Simulation summary

Crystal & Space group & System & Method & Remark & Result \\
\hline
interstitial Cu near the interface of Si4O5N2 on Si(001) & - & 0.0 Å into the Si from interface 2, bonded to 1 H + 1 N + 1 O + 2 Si at charge +1 & r2SCAN & one site in one model; shallow levels aren't counted & stable charge across the gap of Si 1 e \\
transition state of the gas-phase abstraction Nb((CH3)3CN)(N(CH3)2)3 + CH3 → Nb(CH3C(CH2)(CH3)N)(N(CH3)2)3 + CH4 & - & on the doublet potential energy surface & ωB97X-D3(BJ) & - & magnitude of the imaginary frequency 1840 cm-1; total Hirshfeld charge on the first reactant's atoms 0.02 e; net spin population on the first reactant's atoms 0.52 \\
hydroxylated monoclinic HfO2(-111), with 2.3 terminal OH and 2.3 bridging OH per nm² & - & band of the bend of OH bonded to two Hf (the highest in wavenumber of 5 such; one mode per cell) at the reacting site before the step O-H* + RuCp2 → O-Ru(C5H5)* + CpH, 1.3 nm² cell & PBEsol & not checked against measurements & infrared intensity (per cell, field normal to the surface) 0.0 km/mol \\
second intermediate in the aqueous oxidation of the Ge-Si bond of GeH(SiH3)(OH)-SiH3 (a cluster model of SiGe) by H2O2 with F⁻ & - & 3 further explicit waters, etchant at 1 mol/L, its parts already together, multistep oxidation; at this point: with the bond whole & B3LYP-D4/C-PCM & - & Ge-Si distance (bond to the leaving group) 2.401 Å \\
alpha-quartz silica & - & Sn-Na pair (Sn_Si–Na_i), charge 0, spin 1/2, about C1 symmetry, nucleus: Sn with 4 O at 1.99 to 2.05 Å, part of the defect and with the most spin & DD-PBE0 on HSE06 geometries & - & net spin on the atom (in its Voronoi cell) 0.519 electrons \\
m-zirconia & - & Cl-F pair (Cl_O–F_i), charge -1, spin 1/2, on the O site with 3 Zr at a mean 2.09 Å, about C1 symmetry, nucleus: F with 3 Zr at 2.14 to 2.56 Å and 1 O at 2.29 Å, part of the defect, 3.37 Å from the atom with the most spin & HSE06 & in a test radical the isotropic part was over 25% off the all-electron value & principal ¹⁹F hyperfine value (smallest in size) 13.1 MHz; principal ¹⁹F hyperfine value (middle in size) 13.7 MHz; principal ¹⁹F hyperfine value (largest in size) 29.6 MHz; core-polarization part of the isotropic ¹⁹F hyperfine coupling -2.30 MHz \\
Si(110) with all other surface sites terminated by H & - & reaction SnH3* + H* → SnH2* + H2(g) (elimination from an adsorbed fragment; the group's H leaves with the other site's H) at two bonded surface atoms (Ge-SnH3 and Ge-H), A_cell = 1.25 nm² & transition-state theory on rev-vdW-DF2//r2SCAN+rVV10 & not checked against measurements & log10 of the rate constant of crossing the barrier in s⁻¹ (400 °C) 3.7; log10 of the rate constant of crossing the barrier in s⁻¹ (600 °C) 5.8; log10 of the rate constant of crossing the barrier in s⁻¹ (800 °C) 7.2; log10 of the rate constant of crossing the barrier in s⁻¹ (1000 °C) 8.1 \\
Ag_i in amorphous La2Si2O7 & - & charge state +1, EF at midgap, averaged over the lowest-energy site of each cell & HSE06 on r2SCAN geometries & not checked against measurements; a learned potential made the glass; the glass settled further in some cells & solution energy (against a free Ag atom) -1.27 eV \\
AlN (0001) growth surface, 2×2, with N adatoms and H surface coverage & - & reaction GeH4(g) + H* → GeH3* + H2(g) (exchange with a surface group; the molecule's H atom bonds to the surface group's H atom, and the rest of the molecule stays on the surface) at a surface N adatom, in-plane supercell area 1.00 nm² & transition-state theory on RPBE//r2SCAN+rVV10 & not checked against measurements & log10 of the rate of crossing the barrier in s⁻¹ (from the gas at 1 Torr, per free site, 1100 °C) -8.1; log10 of the rate of crossing the barrier in s⁻¹ (from the gas at 1 Torr, per free site, 1350 °C) -6.3; log10 of the rate of crossing the barrier in s⁻¹ (from the gas at 1 Torr, per free site, 1600 °C) -5.0 \\
Zn-Zr co-doped wurtzite AlN with 8.33% Zn and 8.33% Zr on the cation sites & - & (0001) film, +2% biaxial strain, Al40Zn4Zr4N48 SQS cell, homogeneous polarization switching via the h-BN-like structure & r2SCAN & not checked against measurements & switching barrier 237.4 meV per formula unit; energy of the reversed state relative to the start, with the dopants left in place -1.1 meV per formula unit; spontaneous polarization (half the charge switched along c) 115.1 μC/cm² \\
reaction [Ru(C10H13N2O8)(H2O)](aq) ⇌ [Ru(C10H12N2O8)(H2O)]⁻(aq) + H⁺(aq) & - & ligand, in any protonation state: ethylenediaminetetraacetate & ωB97M-V/C-PCM//B3LYP-D4 with no outer waters and a literature proton hydration energy & the same calculation in ωB97M-V/SMD missed its lab check & pKa at 25 °C 0.4 \\
Ru(10-10) bearing 1.1 terrace Cl per nm² & - & etch step *RuO2Cl + *Cl → RuO2Cl2(g) (the Ru is an adatom, and takes Cl from the terrace), 0.92 nm² slab cell & transition-state theory on rev-vdW-DF2//r2SCAN+rVV10 & not checked against measurements; its electronic state is in doubt; r2SCAN+rVV10's magnetism here may be an artefact; the products lie above the transition state & log10 of the rate constant of crossing the barrier in s⁻¹ (25 °C) 3.2; log10 of the rate constant of crossing the barrier in s⁻¹ (250 °C) 7.3; log10 of the rate constant of crossing the barrier in s⁻¹ (600 °C) 9.4 \\
hydroxyl-terminated bixbyite Y2O3(111) with 3.1 bridging OH groups per square nanometer & - & C atom (in C3H9Si; bonded to 3 H and Si; C-Si 1.88 Å) of reacted SiMe3Cl (split into C3H9Si (on O) and Cl (on Y)), adsorbed at an areal density of 0.52/nm² & PBEsol ΔSCF on r2SCAN+rVV10 geometries & its lab check passed, but had no case like this; other products may be lower & core-level C 1s binding energy (from the vacuum level of the adsorbate-free surface, calibrated to one measured line) 288.65 eV \\
Si3H8 adsorbed on Ru/Si-terminated CsCl-type RuSi(110) precovered with 2.1 tmm per nm² & - & 0.97 nm² cell, tmm: trimethylenemethane & rev-vdW-DF2 & this method missed its lab check on clean surfaces; an adsorbate has partly split; it may split as it lands & adsorption energy (negative if bound) -3.60 eV; change in adsorption energy from the clean surface (positive if weaker) 0.26 eV \\
initially bare bixbyite In2O3(111) surface after replacement of 5.1 O/nm² with F (2 F per O replaced) & - & reaction O(surface) + 2 HF(g) → 2 F(surface) + H2O(g), 1.78 nm² slab cell & RPBE//r2SCAN+rVV10 & not checked against measurements; a rebuilt layer, which a real surface needn't reach & mean reaction energy (from 3.4 per nm² up to this coverage) -0.85 eV \\
Os & P63/mmc & Ca migration by the vacancy mechanism, on Os's site, paired with a vacancy of Os & PBEsol on r2SCAN geometries & not checked against measurements & migration barrier (within the (001) plane) 3.10 eV; upper bound on the migration barrier (in all three dimensions) 3.27 eV; top of the highest hop in which the guest moves (above the lowest guest-vacancy pair) 0.60 eV; solute-vacancy binding energy (positive if they attract) 0.86 eV \\